{"formula": "LaAuGe(10-12) slab", "sg": "P6₃mc", "xc": "r2SCAN meta-GGA", "remark": "on the first side of (10−12), N next to La, H to Ge and La", "barrier to splitting adsorbed NH3 in r2SCAN [eV]": 1.04, "barrier to splitting gaseous NH3 in r2SCAN [eV]": 0.10, "energy of NH3's fragments side by side in r2SCAN [eV]": -1.31, "transition-state energy for splitting NH3 in r2SCAN [eV]": 0.1}
{"formula": "GaZr₄Se₈", "sg": "R-3m", "xc": "r²SCAN+rVV10", "shear modulus [GPa]": 28, "Young's modulus [GPa]": 63}